We ran ωB97M-V//ωB97X-D3(BJ) on the product complex of the gas-phase reaction Si(CH3)3(NHSi(CH3)3) + Si(OH)(NH2)3 → Si(CH3)3(OSi(NH2)3) + Si(CH3)3(NH2) (singlet; second reactant: a molecular model of a silanol on nitride; surface modeled: silicon nitride) (remark: not checked against measurements) and found that its enthalpy at 298 K relative to the separated reactants is -83.1 kJ/mol.
We ran PW6B95-D3(BJ)//ωB97X-D3(BJ) on the reactant complex of the gas-phase abstraction Co(tmeda)Cl2 + SiH3 → Co(tmeda)Cl + SiH3Cl (triplet; tmeda: tetramethylethylenediamine) (remark: not checked against measurements; spin-contaminated) and found that its enthalpy at 298 K relative to the separated reactants is -95.0 kJ/mol.
When the reactant complex of the gas-phase silylation CoCl2 + SiH4 → Co(SiH3)Cl + HCl (quartet) is calculated with r2SCAN-D4//ωB97X-D3(BJ) (remark: not checked against measurements), the enthalpy at 298 K relative to the separated reactants is -32.7 kJ/mol.
When the reactant complex of the gas-phase reaction CH3C(O)OH + Si(NH2)(OSiH3)3 → NH3 + Si(OSiH3)3(OC(O)(CH3)) (singlet; second reactant: a molecular model of an amino group on oxide; surface modeled: silicon oxynitride) is calculated with r2SCAN-D4//ωB97X-D3(BJ) (remark: not checked against measurements), the enthalpy at 298 K relative to the separated reactants is -48.3 kJ/mol.
When the product complex of the gas-phase ligand exchange Pt(acac)2 + Zn(C2H5)2 → Pt(C2H5)(acac) + Zn(C2H5)(acac) (singlet; acac: acetylacetonate) is calculated with PW6B95-D3(BJ)//ωB97X-D3(BJ) (remark: not checked against measurements), the enthalpy at 298 K relative to the separated reactants is -123.0 kJ/mol.
We ran ωB97M-V//ωB97X-D3(BJ) on the initial complex formed between TaF5 and HCOOH in the gas phase before protolytic cleavage to Ta(HCOO)F4 and HF (in the singlet electronic state) (remark: not checked against measurements) and found that its enthalpy at 298 K relative to the separated reactants is -112.6 kJ/mol.
We ran ωB97M-V//ωB97X-D3(BJ) on the reactant adduct in the vapor-phase ligand-exchange step AlH(CH3)2 + Zn(C2H5)2 → Al(C2H5)(CH3)2 + ZnH(C2H5) (in the singlet electronic state) (remark: not checked against measurements) and found that its enthalpy at 298 K relative to the separated reactants is -40.1 kJ/mol.
We ran PBE0-D3(BJ)//ωB97X-D3(BJ) (ωB97X-V for some structures) on the reactant complex of the gas-phase oxidative addition MoCp(CO)(NO) + SiH2Cl2 → MoH(SiHCl2)Cp(CO)(NO) (in the singlet electronic state) (remark: not checked against measurements) and found that its enthalpy at 298 K relative to the separated reactants is -88.5 kJ/mol.